Computed values

PBEsol (partly with r²SCAN force constants) + T-matrix and Boltzmann transport predicts that a H dopant on an O site in IGZO (R3m, no. 160) (ordered model, O site with 1 Ga and 3 Zn neighbors, q = +1, defect density 1e20 cm⁻³, without phonon-carrier scattering) (remark: the same calculation in r2SCAN missed its lab check on dopants that give free carriers; the defect's scattering is probably a little low; the real, disordered material conducts heat much less well) has an average phonon-defect scattering rate at 0.5 THz due to force-constant changes only of 0.0079 ns⁻¹, an average phonon-defect scattering rate at 1 THz due to force-constant changes only of 0.19 ns⁻¹ and an average phonon-defect scattering rate at 1.5 THz due to force-constant changes only of 1.8 ns⁻¹.

r²SCAN+rVV10 gives Bi_2 supported on β-Si3N4 (10-10) with 4.5 NH2 per nm² and 4.5 NH per nm² (most favorable lying-down configuration) (remark: may include a change of the surface itself) a minimum Bi–Bi distance within the cluster of 2.69 angstrom, a nearest-neighbour distance to surface N of 2.60 angstrom, a cluster charge by Bader (QTAIM) partitioning of -0.03 e, a total Hirshfeld spin moment of the cluster of 0.0 Bohr magnetons and a binding energy of the cluster to the surface, relative to the free cluster in the same frozen geometry (positive if bound) of 0.78 eV.

DFT (r2SCAN) predicts that antipolar orthorhombic (Pbca) HfO2 with Al on 9.38% of the cation sites and V on 9.38% of the cation sites (stress-free, one quasi-random Hf26Al3V3O64 cell) (remark: not checked against measurements) has a pseudocubic short-axis length of 4.957 angstrom, an intermediate pseudocubic lattice parameter of 5.043 angstrom and a maximum pseudocubic lattice parameter of 5.195 angstrom.

rev-vdW-DF2//r²SCAN+rVV10 gives the reaction O-H* + GeBr4 → O-GeBr3* + HBr (first ligand exchange) on hydroxylated monoclinic HfO2(-111), with 2.3 terminal OH and 2.3 bridging OH per nm² (lateral cell size 1.31 nm²) (remark: not checked against measurements; other bonds change too) an initial-state adsorption energy ΔE_ads (negative if energetically favourable) of -0.98 eV, a ΔE_rxn (separated reactants → separated products) of -0.20 eV, a reaction energy ΔE from non-interacting reactants to adsorbed products, desorption not included of -0.64 eV and an energy of desorption of the volatile reaction product of 0.44 eV.

dielectric-dependent range-separated hybrid r²SCAN predicts that Re on Mo's site in free-standing monolayer 2H-MoS2 (remark: a charge is only barely stable; such values missed their lab check) has an acceptor level (1-/0) below E_c of 0.06 eV.

ωB97M-V//ωB97X-D3(BJ) gives the gas-phase dissociation Zr(NMe2)3(O2CH)⁻ → Zr(NMe2)2(O2CH)⁻ + NMe2 (remark: not checked against measurements; the ion is at best metastable) a reaction energy for dissociation at 0 K of 3.38 eV.

PBEsol ΔSCF on r²SCAN+rVV10 geometries predicts that a surface O atom (bonded to 2 Zr, and to Zr of the adsorbate; 0.1 Å above the adsorbate-free surface's top heavy atom) beside intact adsorbed Zr(NMe2)4 on clean m-ZrO2(-111) (adsorbed at a surface density of 0.75 × 10¹⁴ per cm²) (remark: its lab check passed, but had no case like this; at best metastable, as a reacted form is lower) has an O 1s binding energy (referenced to the vacuum level of the adsorbate-free surface, calibrated to one measured line) of 534.73 eV and a ΔE_B(O 1s) relative to the substrate line of -0.61 eV.

r²SCAN molecular dynamics predicts that one impact of a neutral 25 eV Ar atom on α-quartz SiO2(0001) bearing 9.7 nm⁻² geminal silanols, OH-to-F exchanged at 6.3 nm⁻² (incident along the normal, aimed at a point 0.1 Å from the highest Si atom, on a line that passes 1.10 Å from F 0.1 Å above the top and 1.50 Å from O 0.4 Å below the top, slab at 0 K, at the moment of the greatest force on the projectile) (remark: the total energy wasn't well conserved; one trajectory, not a mean) has a kinetic energy (KE) of the impinging particle of 4.60 eV.

RPBE//rev-vdW-DF2 gives BH2 adsorbed on Ru(10-15) precovered with 1.8 acac per nm² (1.69 nm² cell, acac: acetylacetonate) (remark: the same calculation in rev-vdW-DF2 missed its lab check on clean surfaces; the clean surface's cell may differ in width) an E_ads − E_ads(clean surface), positive if weaker of -0.08 eV.

DD-PBE0 on HSE06 geometries gives an Ag dopant on a Zn site next to a Na dopant on a Zn site in wurtzite zinc monoxide (P6_3mc, no. 186) (charge 0, spin 1, about Cs symmetry, nucleus: O with 3 Zn at 1.99 to 2.02 Å and 1 Ag at 2.10 Å, 2.1 Å from the atom with the most spin, mean of 2 alike) an isotropic hyperfine parameter a for ¹⁷O of -23.3 MHz, an axial component of the ¹⁷O hyperfine tensor, (A∥ − A_iso)/2 of -27.4 MHz, a C_Q(¹⁷O) of -6.04 MHz and a N↑ − N↓ in the atom's Voronoi cell of 0.350 electrons.

DFT-PBEsol predicts that an open-type step running in the [11-2] direction on the (111) facet with titanium termination of titanium(III) nitride (Fm-3m, no. 225) ((153) vicinal, unreconstructed one-layer step, 4.5 Å wide terraces, PBEsol lowest-energy edge termination at midpoint chemical potentials, least-coordinated Ti having 3 neighbours, Δn(N) = +1 per period vs. bulk and terraces) (remark: the same calculation in r2SCAN+rVV10 missed its lab check; the unreconstructed terrace may be unstable against steps) has an E_step per period (μ halfway between the pure-element limits) of -810 meV, a formation energy per unit length of step edge (chemical potentials centered between the pure-element bounds) of -157.0 meV/Å, a titanium-rich step-edge formation energy per repeat (μ_Ti at its pure-element value) of 1134 meV and a nitrogen-rich step-edge formation energy per repeat (μ_N at its pure-element value) of -2753 meV.

rev-vdW-DF2 gives Al(N(CH3)2)(acac) adsorbed on Al/Cu-terminated η2-CuAl(001) (axes b < c < a) (acac: acetylacetonate) a smallest bond length between Al of the adsorbate and Cu of the surface of 2.56 angstrom, a shortest bond from adsorbate Al to surface Al of 2.65 angstrom, a smallest bond length between C of the adsorbate and Al of the surface of 2.18 angstrom, a smallest bond length between O of the adsorbate and Al of the surface of 1.89 angstrom, a smallest bond length between N of the adsorbate and Al of the surface of 2.08 angstrom and a max. C-C bond length (adsorbate) of 1.52 angstrom.

DFT-PBEsol predicts that diffusion of Nb-site Ti via Nb vacancies in columbium (Im-3m, no. 229) (path: the lowest for long-range travel) (remark: a rival form or path lies close; an unconfirmed saddle; this method missed its lab check) has a lowest principal value of the elastic dipole difference, saddle point minus orientation-averaged ground state (positive = expansive) of -5.4 eV, an intermediate principal component of the activation elastic dipole, saddle point minus orientation-averaged ground state (positive if it expands the crystal) of 1.7 eV and a ΔP_max, largest principal elastic dipole of the transition state after subtracting the orientation-averaged ground-state dipole (positive for dilatation of the crystal) of 1.9 eV.

rev-vdW-DF2 gives the reaction Ti(N(CH3)2)2Cl2* → Ti(CH3NCH2)(N(CH3)2)Cl2* + H* on Al-terminated γ-TiAl(110) precovered with 19.0 Ti per nm² (1.37 nm² cell) (remark: the surface itself rearranges; the layer rearranges into a lower form than its reference) a breaking C-H bond distance at the TS of 1.49 angstrom, a magnitude of the imaginary frequency at the transition state in the rigid-slab approximation of 932 cm⁻¹ and a zero-point vibrational energy correction to the forward reaction barrier of -0.13 eV.

DFT (r2SCAN) predicts that AlAs (F-43m) with Ge on 1.56% of the Al sites (3.4×10²⁰ cm⁻³) (periodic array of neutral dopants, at the undoped r2SCAN lattice, no spin-orbit coupling) (remark: not checked against measurements) has a spin magnetic moment per dopant atom of 0.63 Bohr magnetons, a local magnetic moment of Ge of 0.10 Bohr magnetons and a magnetic moment on the atoms neighboring Ge of 0.16 Bohr magnetons.

HSE06 on r²SCAN geometries gives a Ga atom (bonded to 5 O; 2.64 Å from the defect) at interstitial H (charge -1; as H on metal; nearest metals Ga at 1.5 Å, Ga at 2.6 Å, Ga at 2.8 Å, Ga at 3.4 Å and Zn at 3.4 Å) in amorphous indium gallium zinc oxide with an atomic ratio of In:Ga:Zn = 1:2:1 (remark: such values missed their lab check; a learned potential made the glass; usually not the lowest form at this charge; includes a lasting rearrangement of the glass) a C_Q(⁷¹Ga) of -25.4 MHz.

DD-PBE0 on HSE06 geometries gives substitutional Fe in diamond (carbon) (charge -1, spin 1/2, about C3v symmetry, nucleus: C with 4 C at 1.49 to 1.55 Å, 2.51 Å from the atom with the most spin, mean of 3 alike) an A_iso(¹³C) of -12.1 MHz, a dipolar part of the ¹³C hyperfine interaction, (A∥ − A_iso)/2 of 0.55 MHz and a N↑ − N↓ in the atom's Voronoi cell of 0.001 electrons.

HISS predicts that interstitial oxygen near the interface between amorphous HfO2 and the underlying amorphous InGaZnO4 (3.2 Å into the amorphous HfO2 from interface 2, bonded to 1 Hf + 1 O at charge +2, bonded to 1 Ga + 2 In + 1 Zn at charge -2) (remark: one site in one model; shallow levels aren't counted; the defect moves or rebonds away from this site; its depth differs with its charge) has a stable charge state at the VBM of amorphous InGaZnO4 of 2 e and a stable defect charge for the Fermi level at the bottom of the conduction band of amorphous InGaZnO4 of -2 e.

TASK predicts that an O vacancy with added H near the interface of amorphous HfO2 on amorphous SiO2 (model 2) (1.0 Å into the amorphous HfO2 from interface 1) (remark: one site in one model; shallow levels aren't counted; the passivant doesn't stay bonded at the defect; a nearby site is lower; a lower state of another sort isn't counted; its depth differs with its charge) has a stable charge state at the VBM of amorphous HfO2 of 3 e and a stable defect charge for the Fermi level at the bottom of the conduction band of amorphous HfO2 of 1 e.

DFT (r2SCAN) gives an H atom (neighbours Ga at 1.58 Å (which has 3 O), Ga at 1.96 Å (4 O); nearest O at 2.42 and 2.56 Å) at interstitial H (charge -1; as H on metal; nearest metals Ga at 1.6 Å, Ga at 2.0 Å, Ga at 2.9 Å, In at 3.0 Å and Zn at 3.3 Å) in amorphous indium gallium zinc oxide with an atomic ratio of In:Ga:Zn = 1:3:6 (remark: such values missed their lab check, which had only other elements; a learned potential made the glass; usually not the lowest form at this charge) a C_Q(²H) of 0.069 MHz and an EFG asymmetry parameter η of 0.34.

DFT (r2SCAN) gives a Zn atom (bonded to 4 O; to 5 O without the defect; 2.83 Å from the defect) at interstitial H (charge +1; as a hydroxyl; nearest metals Ga at 2.4 Å, Zn at 2.4 Å, Zn at 2.6 Å, In at 2.6 Å and In at 2.7 Å) in amorphous indium gallium zinc oxide with an atomic ratio of In:Ga:Zn = 3:2:1 (remark: not checked against measurements; a learned potential made the glass; without the cell's charged background, about 0.2 eV higher per unit of positive charge; with the core hole its sign may differ) an initial-state Zn 1s core-level shift (CLS) from the mean Zn binding energy in the defect-free film of 0.16 eV and an initial-state zinc 1s core-electron binding energy minus that of the same atom without the defect of 0.21 eV.

RPBE//r²SCAN+rVV10 predicts that the etch reaction ZnF2(s) + 2 Hacnac(g) → Zn(acnac)2(g) + 2 HF(g) (acnac = 4-iminopent-2-en-2-olate) of ZnF2 (bulk) (P42/mnm) (remark: only r2SCAN+rVV10 has a lab check's verdict) has an overall reaction energy per atom removed of 0.91 eV.

r²SCAN+rVV10 predicts that GaEt3 adsorbed on bare MgO(100) (associative (non-dissociative) adsorption at 0.71 nm⁻²) has a net Bader charge of the adsorbate of -0.21 e and a VL shift upon adsorption of 0.41 eV.

r²SCAN with a full core hole gives an O atom (neighbours Zn at 2.02 Å (which has 4 O), In at 2.09 Å (6 O), In at 2.21 Å (6 O), In at 2.29 Å (6 O)) in amorphous In-Zn mixed oxide with a molar In-to-Zn ratio of 5:1 (quenched structure 6, no defects, broadening of 1 eV, energy axis shifted so the ZnO peak matches experiment) (remark: not checked against measurements; a learned potential made the glass) an O K-edge σ_abs at peak 1 of 2 of 1.09 Mb and a cross section at the 2nd of 2 maxima in the O K-edge NEXAFS of 0.96 Mb.

r²SCAN+rVV10//rev-vdW-DF2 predicts that bond scission HCOOH* → CHOH* + O* on Mo(110) bearing 1.1 coadsorbed toluene per nm² (lateral cell area: 1.75 nm²) (remark: the same calculation in rev-vdW-DF2 missed its lab check on clean surfaces' barriers) has an activation energy (E_a) relative to the adsorbed reactant state of 0.50 eV and an activation energy of the reverse reaction from the separately adsorbed products of 1.62 eV.

RPBE//rev-vdW-DF2 predicts that the reaction Sc(Me-amd)Cp2* → ScCp2* + Me-amd* on Al/Sc-terminated Al3Sc(111) precovered with 2.0 (Cp) per nm² (2.03 nm² cell, Me-amd: N,N'-dimethylacetamidinate) (remark: the barrier may be too high, as the path starts above the reactants' lowest state; the layer rearranges into a higher form than its reference, and a lower one may exist; DFT didn't follow the whole path) has an E_a,app (from the gas-phase reactant) of 3.83 eV.

rev-vdW-DF2 gives SiHCl3(ads) on clean Pt(111) (associative (non-dissociative) adsorption at 0.94 nm⁻²) (remark: the same calculation in r2SCAN+rVV10 missed its lab check; at best metastable, as a reacted form is lower in r2SCAN+rVV10) an adsorbate binding energy E_b (more negative = stronger binding) of -0.52 eV.

hybrid DFT (HSE06) gives interstitial C near the interface of Al2O3 on 4H-SiC(0001) (0.5 Å into the amorphous Al2O3 from interface 2, the C face, (000-1), of 4H-SiC against Al2O3, bonded to 1 C + 3 Si at charge +2, bonded to 2 Al + 1 C + 1 Si at charge -4) (remark: one site in one model; a metastable level; includes a wider rearrangement of the stack; involves a charge that breaks a bond of the interface's own; not converged with the cell's size; this method missed its lab check) an ε(0/-1) − E_VBM, 4H-SiC of 2.05 eV, a (0/-1) level below E_C of 4H-SiC of 1.08 eV, a trap energy E_T − E_V for the 0/-1 transition, with respect to the a-Al2O3 valence band of 4.46 eV, a trap depth below the conduction band of amorphous Al2O3, 0/-1 transition of 0.98 eV, an ε(-1/-2) − E_VBM, 4H-SiC of 0.93 eV and a (-1/-2) level below E_C of 4H-SiC of 2.21 eV.

r²SCAN+rVV10 gives an N atom (bonded to 2 C and Zr, and to Cu of the surface; one of 2 alike) of intact adsorbed Zr(NMe2)4 on clean Cu(111) surface (adsorbed at a surface density of 0.67 × 10¹⁴ per cm²) a N–C bond length of 1.46 angstrom, a N–Zr bond length of 2.16 angstrom, a r(N_ads–Cu_surf) of 2.15 angstrom and a vertical position with respect to the top non-H surface atom prior to adsorption of 2.4 angstrom.

r²SCAN+rVV10 gives a parallel-plate capacitor of wurtzite-type Al0.86Sc0.14N(0001) with both Al(111) plates grounded (film: 8 cation layers, single domain, alloy ordering: zigzag minority-cation chains, electrodes: FCC Al strained to film, interfaces: abrupt) (remark: not checked against measurements) a lower principal epitaxial strain of the electrode on the film (tensile positive) of -0.9 % and a major principal strain imposed on the electrode to fit the film (positive in tension) of -0.6 %.

PBEsol on HSE06 geometries predicts that an O vacancy (charge 0; 5.6 Å into the amorphous SiO2 from the interface; nearest its centre are Si at 1.3 Å, Si at 1.3 Å and O at 2.3 Å) in a stack of SiO2 on Si0.75Ge0.25(001) strained to Si (remark: atoms' shifts narrowly missed their lab check; one small model of the interface; the alloy is an ordered stand-in) has a defect-induced ΔE_B(Si 2p) (initial state, one atom 3.8 Å from the defect center, lower of 2 distinct values there) of 0.00 eV, an initial-state ΔBE(Si 2p) due to the defect (single atom, higher ΔBE of 2 site types 3.8 Å from defect center) of 0.09 eV, a defect-induced initial-state O 1s CLS of a single atom at 3.8 Å from the centre of the defect of 0.00 eV, a defect-induced initial-state Si 2p CLS of a single atom at 3.9 Å from the centre of the defect of 0.08 eV, a defect-induced initial-state O 1s CLS of a single atom at 3.9 Å from the centre of the defect of 0.02 eV and a defect-induced initial-state O 1s CLS of a single atom at 4.0 Å from the centre of the defect of -0.01 eV.

harmonic transition-state theory on RPBE//rev-vdW-DF2 gives SiH3N(C(CH3)(NCH(CH3)2))(CH(CH3)2)* → SiH2N(C(CH3)(NCH(CH3)2))(CH(CH3)2)* + H* on Co(0001) (remark: a lower, chelated state may have been missed; the path may rise further; it probably has a faster way to split; only an estimate, as no saddle converged; further bonds break past the saddle; the reactant is unbound in this method, so this means little) a decadic logarithm of the forward rate coefficient in s⁻¹ at 200 °C of 5.4, a decadic logarithm of the forward rate coefficient in s⁻¹ at 300 °C of 6.4 and a decadic logarithm of the forward rate coefficient in s⁻¹ at 400 °C of 7.2.